Simulation summary

Bi2In2Ni3(010) (space group C2/m, no. 12), 10.4 Å thick layer / DFT (PBE) / mean NN distance 2.621 angstrom / distance between the top and bottom atomic planes of the slab 8.544 angstrom / minimum distance between any two atoms 2.550 angstrom
Pt2Sn2S7Se (space group Cm, no. 8), ultrathin sheet, layer count 2 / r2SCAN+D3(BJ) / mean NN distance 2.452 angstrom / height difference Δz between the highest and lowest atoms 8.833 angstrom / mean interlayer d-spacing 5.787 angstrom
Nb2TaP3(11-20) (space group P-6m2, no. 187), 10.0 Å thick layer / DFT (PBE) / mean NN distance 2.502 angstrom / distance between the top and bottom atomic planes of the slab 8.365 angstrom / minimum distance between any two atoms 2.456 angstrom
Al4Ba(100) (space group I4/mmm, no. 139), 18.1 Å thick layer / DFT (PBEsol) / mean NN distance 2.828 angstrom / distance between the top and bottom atomic planes of the slab 16.00 angstrom / minimum distance between any two atoms 2.631 angstrom
IrPd2 (space group Cmmm), (010) surface, 11.6 Å film / DFT (PBEsol) / mean NN distance 2.670 angstrom / distance between the top and bottom atomic planes of the slab 9.801 angstrom / minimum distance between any two atoms 2.638 angstrom
Ta2O5(010) (space group Pmmn, no. 59), 13.0 Å thick layer / DFT (PBEsol) / mean NN distance 1.924 angstrom / distance between the top and bottom atomic planes of the slab 10.99 angstrom / minimum distance between any two atoms 1.880 angstrom
Pb3Sn2Si3(11-20) (space group P3m1, no. 156), 6.6 Å thick layer / DFT (PBE) / mean NN distance 2.692 angstrom / distance between the top and bottom atomic planes of the slab 5.344 angstrom / minimum distance between any two atoms 2.390 angstrom
NaZnSb (space group P4/nmm), (100) surface, 11.2 Å film / DFT (PBE) / mean NN distance 2.863 angstrom / distance between the top and bottom atomic planes of the slab 9.333 angstrom / minimum distance between any two atoms 2.630 angstrom
ordered In0.5Ga0.5As(010) (space group Cm, no. 8), 8.4 Å thick layer / DFT (PBE) / mean NN distance 2.531 angstrom / distance between the top and bottom atomic planes of the slab 7.008 angstrom / minimum distance between any two atoms 2.468 angstrom
VTi3CN(100) (space group Imm2, no. 44), 8.1 Å thick layer / DFT (PBE) / mean NN distance 2.008 angstrom / distance between the top and bottom atomic planes of the slab 6.396 angstrom / minimum distance between any two atoms 1.923 angstrom
BiSbSe2Te (space group R-3m, no. 166), ultrathin sheet, layer count 2 / PBE+D3(BJ) / mean NN distance 2.903 angstrom / height difference Δz between the highest and lowest atoms 16.84 angstrom / mean interlayer d-spacing 9.537 angstrom
Zn5S3SeTe (space group Imm2), (100) surface, 6.0 Å film / DFT (PBE) / mean NN distance 2.362 angstrom / distance between the top and bottom atomic planes of the slab 4.717 angstrom / minimum distance between any two atoms 2.307 angstrom
ZnSiCS (space group R3m), sheet, 1 layer / PBE+D3(BJ) / mean NN distance 1.955 angstrom / height difference Δz between the highest and lowest atoms 3.172 angstrom / lattice parameter a 3.462 angstrom
SnAu2La(110) (space group Fm-3m, no. 225), 10.3 Å thick layer / DFT (PBE) / mean NN distance 3.000 angstrom / distance between the top and bottom atomic planes of the slab 8.377 angstrom / minimum distance between any two atoms 2.965 angstrom
NbMoB4 (space group P6/mmm), (11-20) surface, 4.6 Å film / DFT (PBEsol) / mean NN distance 1.952 angstrom / distance between the top and bottom atomic planes of the slab 3.074 angstrom / minimum distance between any two atoms 1.743 angstrom
GeSi2C2Sn (space group I-4m2), (100) surface, 6.9 Å film / r2SCAN meta-GGA / mean NN distance 2.003 angstrom / distance between the top and bottom atomic planes of the slab 5.635 angstrom / minimum distance between any two atoms 1.812 angstrom
ordered Hf0.5Zr0.5O2(001) (space group P2_1/c, no. 14), 10.7 Å thick layer / DFT (PBEsol) / mean NN distance 2.010 angstrom / distance between the top and bottom atomic planes of the slab 9.572 angstrom / minimum distance between any two atoms 1.952 angstrom
ordered Ga0.5Al0.5N(11-20) (space group P3m1, no. 156), 6.3 Å thick layer / DFT (PBEsol) / mean NN distance 1.844 angstrom / distance between the top and bottom atomic planes of the slab 4.819 angstrom / minimum distance between any two atoms 1.797 angstrom
ordered Hf0.5Zr0.5N(010) (space group C2/m, no. 12), 4.8 Å thick layer / DFT (PBE) / mean NN distance 2.208 angstrom / distance between the top and bottom atomic planes of the slab 3.101 angstrom / minimum distance between any two atoms 2.178 angstrom
ordered Zr0.5Ti0.5Si(010) (space group Pmc2_1, no. 26), 15.5 Å thick layer / DFT (PBE) / mean NN distance 2.533 angstrom / distance between the top and bottom atomic planes of the slab 14.50 angstrom / minimum distance between any two atoms 2.387 angstrom
Ga5AsSb4 (space group Cm), (010) surface, 8.5 Å film / DFT (PBEsol) / mean NN distance 2.561 angstrom / distance between the top and bottom atomic planes of the slab 7.103 angstrom / minimum distance between any two atoms 2.435 angstrom
Ta2NbGe6 (space group C222), (001) surface, 20.5 Å film / DFT (PBE) / mean NN distance 2.640 angstrom / distance between the top and bottom atomic planes of the slab 18.63 angstrom / minimum distance between any two atoms 2.566 angstrom
Al4Ni3(001) (space group C2/m, no. 12), 13.7 Å thick layer / DFT (PBE) / mean NN distance 2.402 angstrom / distance between the top and bottom atomic planes of the slab 12.05 angstrom / minimum distance between any two atoms 2.353 angstrom
Al5Cu2Ag2Ni(010) (space group Cm, no. 8), 4.1 Å thick layer / DFT (PBEsol) / mean NN distance 2.479 angstrom / distance between the top and bottom atomic planes of the slab 2.811 angstrom / minimum distance between any two atoms 2.364 angstrom